DFT results

compound & symmetry & case & observed & functional & remark & vacuum work function [eV] \\
\hline
PoY & #225 & (001) facet, 6.2 Å thick film & - & DFT-LDA & - & 3.56 \\
TaAlSi & P3212 & (0001) surface, 13.5 Å film & - & MS-B86bl & - & 3.80 \\
intermetallic Zr2Al3 & #43 & (100) facet, 7.2 Å thick film & - & DFT-LDA & - & 4.07 \\
Co3PdNi2 & P4/mmm & (101) surface, 9.8 Å film & - & GGA-PBEsol & - & 4.69 \\
intermetallic Ti5MoCu2 & #139 & (100) facet, 11.1 Å thick film & - & HSE & - & 4.24 \\
intermetallic Ag8Sn3 & #12 & (100) facet, 9.1 Å thick film & - & HISS & - & 4.24 \\
intermetallic Hf4NbZn5 & #123 & (101) facet, 9.8 Å thick film & - & GGA-PBEsol & - & 4.06 \\
LaNO2Sc2 & #164 & (11-20) facet, 9.7 Å thick film & - & HSE & - & 2.47 \\
FeCoNi3 & I4mm & (110) surface, 6.9 Å film & - & HISS & doubtful: the cells may be in different spin or electronic states, so their differences needn't come from the stated change & 4.09 \\
Mo4S8Se2Ti & #8 & 2D slab, 2-layer & - & rVV10 & doubtful & 5.73 \\
Ru & #225 & (110) facet, 16.0 Å thick film & Ru (P63/mmc): work function = 4.52 eV (mean of literature values, surface cleanliness less certain) & AM05 & - & 4.03 \\
aluminum boride AlB2 & #191 & (11-20) facet, 7.5 Å thick film & - & GGA-PBEsol & - & 4.95 \\
intermetallic Nb2Pd & #140 & (100) facet, 6.3 Å thick film & - & GGA-PBEsol & - & 4.18 \\
intermetallic Ba2Cu4Zn5 & #12 & (100) facet, 5.1 Å thick film & - & GGA-PBEsol & - & 2.32 \\
intermetallic Y3Rh2NiIn3 & #189 & (10-10) facet, 19.3 Å thick film & - & r²SCAN & - & 3.29 \\
intermetallic WRu4Al3 & #139 & (100) facet, 4.2 Å thick film & - & r2SCAN+SOC & - & 4.78 \\
intermetallic Fe2Co & #69 & (001) facet, 5.9 Å thick film & - & DFT-LDA & - & 4.59 \\
tantalum niobium silicide TaNb2Si6 & #21 & (001) facet, 13.1 Å thick film & - & MS-B86bl & - & 3.94 \\
iridium telluride IrTe5 & #12 & (010) facet, 6.1 Å thick film & - & HSE & - & 4.93 \\
niobium sulfide Nb2S & #129 & (100) facet, 8.3 Å thick film & - & DFT-LDA & - & 3.99 \\
intermetallic Sc2Ir3Zn & #164 & (10-10) facet, 11.5 Å thick film & - & r²SCAN & - & 3.82 \\
Mg2CuAl & - & (0001) film, about 13 Å thick (on the ordered crystal's own axes), with Zn for the outermost Mg & - & DFT-LDA & - & 4.26 \\
intermetallic BaCa & #129 & (101) facet, 8.3 Å thick film & - & HSE & - & 2.55 \\
platinum nickel germanide Pt5NiGe3 & #38 & (010) facet, 17.3 Å thick film & - & TASK & - & 4.77 \\
YbIr & - & (110) film, about 12 Å thick & - & DFT-LDA & - & 3.92 \\
intermetallic CaMg3 & #194 & (10-10) facet, 11.7 Å thick film & - & GGA-PBEsol & - & 2.97 \\
CN2Nb2Zr & #164 & (10-10) facet, 10.9 Å thick film & - & GGA-PBEsol & - & 4.11 \\
magnesium lanthanum germanide Mg6La2Ge3 & #189 & (10-10) facet, 7.1 Å thick film & - & TM & - & 3.67 \\
GeSbTe3 & - & arsenic substituting for germanium in a sheet, 25% As doping & - & r2SCAN+SOC & - & 4.95 \\
intermetallic LaIrPdGa2 & #129 & (100) facet, 6.4 Å thick film & - & r²SCAN & - & 3.87 \\
barium ruthenium arsenide BaRu2As2 & - & slab cut parallel to the (101) plane, with a thickness of about 8 Å, orientation given in the ordered crystal's own axes & - & GGA-PBEsol & - & 4.23 \\
lanthanum scandium phosphide LaScP2 & - & slab cut parallel to the (11-20) plane, ~12 Å thick, indexed on the ordered crystal's axes, outermost La replaced by Y & - & r²SCAN & - & 3.99 \\